Simulation summary

Compound & Symmetry & Case & Theory & Remark & m$_{e}$* [m₀] \\
\hline
orthorhombic ordered Zr$_{0.5}$Ti$_{0.5}$O$_{2}$ & No. 65 & - & DFT-PBEsol & doubtful & 0.90 \\
tetragonal Hf$_{3}$Si$_{5}$C$_{8}$ & No. 81 & - & DFT (r2SCAN) & - & 0.50 \\
tetragonal yttrium oxychloride & No. 129 & - & DFT-PBEsol & - & 0.52 \\
monoclinic Pb$_{4}$SnSe$_{3}$Te$_{2}$ & No. 8 & - & DFT-PBE & doubtful & 0.13 \\
t-zirconia & - & +2% strain applied along the [110] axis & GLLB-SC & - & 0.99 \\
monoclinic RbLaHfZrO$_{6}$ & No. 8 & strained +3% in shear between [010] and [001] & DFT-PBE & doubtful & 0.79 \\
triclinic Zr$_{3}$Se$_{2}$S$_{4}$ & No. 2 & +1% equibiaxial strain in (001), other strain components zero & PBE+D3(BJ) & doubtful & 0.55 \\
trigonal ordered Ge$_{0.125}$Si$_{0.875}$C & No. 156 & +0.75% strain applied along the [0001] axis & DFT-PBE & - & 0.36 \\
InCr3O4Cl4 & - & sheet & DFT-PBEsol & - & 0.89 \\
SnPtS$_{2}$Se$_{2}$ & - & freestanding sheet, uniaxial strain of +0.5% in the sheet plane, transverse to the shortest primitive vector & rev-vdW-DF2 & - & 0.50 \\
monoclinic LaGd$_{3}$O$_{6}$ & No. 6 & - & DFT-PBE & doubtful & 5.49 \\
YIn3O6 & R3 & - & DFT-PBEsol & - & 0.25 \\
Cu2HgSiS4 & I-4 & - & DFT-PBEsol & - & 0.12 \\
rhombohedral ordered K$_{0.5}$Li$_{0.5}$NbO$_{3}$ & No. 146 & (0001)-plane biaxial strain: -2% & DFT-PBE & doubtful & 2.42 \\
Ge2Si3 & C2/m & +2% biaxial strain in the (001) plane, other dimensions held & DFT (r2SCAN) & - & 0.26 \\
cubic BaSrHfSnO$_{6}$ & No. 216 & - & DFT-PBE & - & 0.35 \\
monoclinic ordered ZnGa$_{0.5}$Al$_{1.5}$O$_{4}$ & No. 8 & -1% strain applied along the [001] axis & DFT-PBE & - & 0.30 \\
monoclinic ordered Mg$_{0.75}$Hg$_{0.25}$F$_{2}$ & No. 12 & - & DFT-PBEsol & - & 0.65 \\
Sn3SiO8 & C2/m & - & DFT-PBE & - & 0.21 \\
rhombohedral ScInGa$_{2}$O$_{6}$ & No. 146 & - & DFT-PBEsol & - & 0.30 \\
Ag2TaNbO6 & R3 & - & DFT (LDA) & - & 0.57 \\
trigonal ordered In$_{0.5}$Al$_{1.5}$BN$_{3}$ & No. 156 & - & DFT-PBEsol & - & 0.49 \\
rhombohedral scandium aluminate & No. 148 & - & DFT (LDA) & - & 2.50 \\
monoclinic ordered GeCd$_{0.5}$Zn$_{0.5}$O$_{2}$ & No. 8 & - & DFT-PBE & - & 0.97 \\
In2GaAlO6 & R3 & - & DFT-PBE & - & 0.21 \\
tetragonal strontium stannate & - & - & DFT-PBEsol & - & 0.29 \\
cubic NaBaZrBiO$_{6}$ & No. 216 & (001)-plane biaxial strain: +1.2% & DFT-PBE & doubtful & 0.34 \\
trigonal Cs$_{2}$PdC$_{2}$ & No. 164 & - & DFT-PBEsol & - & 0.45 \\
Ca2ZrPbO6 & Fm-3m & - & DFT-PBEsol & - & 0.37 \\
monoclinic In$_{2}$Ga$_{4}$P$_{5}$As & No. 8 & -1.2% strain applied along the [100] axis & DFT-PBEsol & - & 0.10 \\
orthorhombic ordered Ge$_{0.25}$Si$_{0.75}$O$_{2}$ & No. 65 & - & DFT-PBEsol & - & 0.42 \\
monoclinic ordered HfS$_{0.25}$Se$_{1.75}$ & No. 8 & (100)-plane biaxial strain: +1.2% & rev-vdW-DF2 & doubtful & 0.49 \\